Calculated properties

1. ZnSrF4 (C2/c, #15): HSE06 theoretical band gap 6.99 eV